Simulation summary

TiCl$_2$, vanadium on the Ti site in a sheet, sublattice concentration 1/12; r²SCAN; lattice constant a 3.321 Å; height between the outermost atoms 3.176 Å; mean distance from the doped site to its 6 nearest neighbours 2.466 Å; change in area per atom 3.469 %
Ca$_5$Ag$_4$Zn in P4/mmm; r²SCAN; formation energy -0.27 eV per atom
WAgCu, (100) film, around 11 Å in thickness; AM05; density of states within about 0.2 eV of the Fermi level 0.614 states/eV per atom
Ta$_4$CN in C2/m, neutral vacancy on the C sublattice, 36-atom cell, chemical potentials of the pure elements; PBEsol; formation energy 2.61 eV
Ag$_2$Cu$_4$Al(11$\bar{2}$0) surface in R3m, 6.8 Å thick film; EAM (force field); surface energy 1.34 J/m²
NbNiSi$_2$(100) surface in P4/nmm, 7.1 Å thick film; r²SCAN; surface energy 2.41 J/m²
Cr$_4$AgZnS$_8$ in F$\bar{4}$3m; PBEsol+DMFT; largest lasting moment of a d shell in the paramagnet 2.982 μB; largest instantaneous moment of a d shell 3.234 μB
Ba2MgS2I2 in I4/mmm; PBEsol; elastic constant C13 17.82 GPa; elastic constant C33 54.00 GPa; elastic constant C44 13.18 GPa; Poisson's ratio (Hill average) 0.269; longitudinal speed of sound in a polycrystal 3.599 km/s; transverse speed of sound in a polycrystal 2.025 km/s